DFT results

When an O atom (neighbours Ga at 1.90 Å (which has 4 O), Zn at 1.96 Å (5 O), In at 2.07 Å (4 O); 2.66 Å from the defect) at an O vacancy (charge 0; the missing O was bonded to 4 In; nearest metals In at 2.0 Å, In at 2.1 Å, In at 2.5 Å, In at 2.5 Å and Ga at 3.5 Å) in a-InGaZnO₄ at a low density of 5.53 g/cm³ is calculated with r2SCAN ΔSCF (remark: not checked against measurements; a learned potential made the glass), the core-level O 1s binding-energy shift (relative to its element's mean in the defect-free film) is 0.28 eV. When gas-phase silyl group transfer between WOCl₄ and Si₂H₆ producing WO(SiH₃)Cl₃ and SiH₃Cl is calculated with CCSD(T)//ωB97X-D3(BJ) (remark: not checked against measurements), the reaction enthalpy at 298 K is -23.3 kJ/mol. We ran r2SCAN molecular dynamics on one impact of a neutral 15 eV Ar atom on amorphous SiO₂ (1.4 free OH nm⁻²) (incident along the normal, aimed at a point 0.1 Å from the highest Si atom, on a line that passes 1.28 Å from O at the top and 1.96 Å from H 0.1 Å above the top, slab at 0 K, depths below the host's highest atom, negative above it) (remark: one trajectory, not a mean; a learned potential made the glass) and found that its depth of the projectile (at 1.3 fs) is -3.09 Å, its depth of the projectile (at 8.8 fs) is -2.46 Å, its depth of the projectile (at 16.3 fs) is -1.83 Å, its depth of the projectile (at 25.3 fs) is -1.16 Å, its depth of the projectile (at 35.8 fs) is -0.65 Å and its depth of the projectile (at 40.3 fs) is -0.56 Å. When charge-compensated Y/Ga co-doped polar orthorhombic ZrO₂ (Pca2_1) with Y on 3.12% and Ga on 3.12% of cation sites and vacancies on 1.56% of O sites (fully relaxed, single Zr₃₀YGaO₆₃ SQS) is calculated with LDA (remark: not checked against measurements), the mean optical permittivity is 5.41. When O solute atom at an N lattice site, coherent TB on (111), in boron nitride (space group F4̄3m) (rotational twin, charge state +1) is calculated with HSE06 on r2SCAN geometries (remark: not checked against measurements), the segregation energy (on the site nearest the fault plane, negative if bound, from the side of the polar fault on which the guest's energy is lower) is -0.027 eV. We ran ωB97M-V//ωB97X-D3(BJ) on the gas-phase ion-pair formation e⁻ + SiF2(NH3) → SiF2⁻ + NH3⁺ + e⁻ (remark: not checked against measurements) and found that its thermochemical threshold energy at 0 K is 10.54 eV. We ran r2SCAN-D4//PBE0-D3(BJ) on the gas-phase reaction InMe2(NMe2) → InMe2 + NMe2 (remark: not checked against measurements) and found that its bond dissociation enthalpy at 298 K is 238.7 kJ/mol. When an O atom (neighbours Ga at 1.91 Å (which has 3 O), Ga at 1.92 Å (4 O), Zn at 2.05 Å (6 O), Zn at 2.06 Å (4 O); 3.07 Å from the defect) at an O vacancy holding one H (charge 0; as H on metal; the missing O was bonded to 3 In and 1 Ga; nearest metals Ga at 1.8 Å, In at 2.4 Å, In at 2.5 Å, In at 2.6 Å and Ga at 3.4 Å) in a-InGaZnO (In:Ga:Zn = 2:1:2) is calculated with LAK on r2SCAN geometries (remark: a learned potential made the glass; it may ionize in a larger cell; this form is never the stable one in HSE06), the net s spin on the atom (in its PAW sphere) is 0.005 electrons and the net p spin on the atom (in its PAW sphere) is 0.048 electrons.